First-principles data

With LDA, we obtain for Al3ZnHf2 (R-3m) a density of states within about 0.2 eV of the Fermi level of 0.426 states/eV per atom.
Calculations on LiSi2Sb3 (Imm2) with optB86b-vdW yield a volume of 28.1 Å³/atom.
With optPBE-vdW, we obtain for ZnIrHfMg (F-43m) (same cell size and shape as MgTiIrZn) a lowest optical phonon at the zone centre (negative if imaginary) of 125.6 cm⁻¹.
Calculations on AlIn2YN4 (Cmmm) with PBEsol yield a volume of 11.9 Å³/atom.
With MACE-MPA-0 (machine-learned potential), we obtain for InZr2N (R3m) a shear modulus (Hill average) of 66.87 GPa, a Young's modulus (Hill average) of 173.7 GPa, an elastic constant C11 of 229.3 GPa, an elastic constant C12 of 92.18 GPa, an elastic constant C13 of 101.7 GPa and an elastic constant C33 of 249.0 GPa.
With PBE0, we obtain for AuSr2P (R3m) a computed band gap of 1.53 eV.
Calculations on Be2MgSeS2 (Cc) (uniaxial strain ∥ [001]: -2.4%) with SG4 yield a lowest optical phonon at the zone centre (negative if imaginary) of 82.26 cm⁻¹.
Calculations on SnGe7Si4 (P1) with r²SCAN yield a volume of 22.7 Å³/atom.
Calculations on Cd3BeS2Se2 (R3m) with SG4 yield a hole mass (harmonic mean over directions) of 0.324 m_e.
Calculations on Cd4CsP2As (P4/mmm) (same cell size and shape as CsMg4P2As) with PBEsol yield a computed smallest direct gap of 0.420 eV.
With HSE06, we obtain for Co3IrNb2 (R-3m) (same cell size and shape as Zr2IrCo3) (remark: doubtful: the cells may be in different spin or electronic states, so their differences needn't come from the stated change) a lowest optical phonon at the zone centre (negative if imaginary) of 93.51 cm⁻¹.
Calculations on Rb3KCl4F4 (Amm2) (under +1.8% shear between [001] and [100]) with HSE06 yield a lowest optical phonon at the zone centre (negative if imaginary) of 48.12 cm⁻¹.